Formula & Space group & Case & Functional & Remark & Result \\
\hline
Au₃Se₂ & No. 99 & - & PBEsol & - & density of states within about 0.2 eV of the Fermi level 0.505 states/eV per atom \\
PdAuPb₈ & No. 21 & - & revTPSS & doubtful & density of states within about 0.2 eV of the Fermi level 0.549 states/eV per atom \\
BaSrNb₂O₆ & No. 225 & +0.5% biaxial strain in the (001) plane & LDA & - & density of states within about 0.2 eV of the Fermi level 0.241 states/eV per atom; energy relative to the unstrained cell 0.901 meV/atom; mean in-plane stress, positive in tension 2.141 GPa \\
Ba₂FeMoSe₆ & No. 87 & at 6 GPa & PBEsol & doubtful & density of states within about 0.2 eV of the Fermi level 0.514 states/eV per atom; spin polarisation near the Fermi level -66.17 %; largest spin moment on one atom 2.358 μB \\
alpha-scandium & - & +2.25% biaxial strain in the (10-10) plane & r2SCAN & - & density of states within about 0.2 eV of the Fermi level 2.042 states/eV per atom; mean Fermi velocity 2.240 10⁵ m/s; energy relative to the unstrained cell 7.991 meV/atom; mean in-plane stress, positive in tension 2.123 GPa \\
VSnSe₄ & No. 164 & - & PBE+D3(BJ) & - & density of states within about 0.2 eV of the Fermi level 0.436 states/eV per atom; spin polarisation near the Fermi level 69.96 %; largest spin moment on one atom 1.283 μB \\
Sr₂TiNbO₆ & No. 123 & +1.5% biaxial strain in the (001) plane & WC & - & density of states within about 0.2 eV of the Fermi level 0.197 states/eV per atom \\
WP & P-6m2 & - & LDA+SOC & - & density of states within about 0.2 eV of the Fermi level 0.383 states/eV per atom; mean Fermi velocity 6.684 10⁵ m/s \\
ordered GaP₀.₅As₀.₅ & No. 166 & - & PBEsol & - & density of states within about 0.2 eV of the Fermi level 0.454 states/eV per atom; mean Fermi velocity 8.384 10⁵ m/s; Drude plasma energy (mean over directions) 7.856 eV; Drude plasma energy (in the basal plane) 7.843 eV; Drude plasma energy (along c) 7.881 eV; resistivity times mean free path, ρλ (mean over directions) 8.359 10⁻¹⁶ Ω m² \\
Pd₂Ni₂SiGe₃ & No. 6 & -3% biaxial strain in the (001) plane & PBEsol & - & density of states within about 0.2 eV of the Fermi level 0.348 states/eV per atom; energy relative to the unstrained cell 17.67 meV/atom; mean in-plane stress, positive in tension -6.590 GPa \\
Fe6CoNi & Amm2 & +1% biaxial strain in the (001) plane & PBEsol & - & density of states within about 0.2 eV of the Fermi level 0.988 states/eV per atom; spin polarisation near the Fermi level -39.13 %; largest spin moment on one atom 2.524 μB; mean in-plane stress, positive in tension 3.448 GPa \\
Mn6RuPtO2 & P4/mmm & - & PBEsol & - & density of states within about 0.2 eV of the Fermi level 0.957 states/eV per atom; spin polarisation near the Fermi level 19.61 %; largest spin moment on one atom 3.215 μB \\